formula; space group; functional; nearest neighbours (Ta–N) [Å]; nearest neighbours (Ta–Cu) [Å]
Ta4Cu2N; Fd-3m; r2SCAN; 2.18; 2.52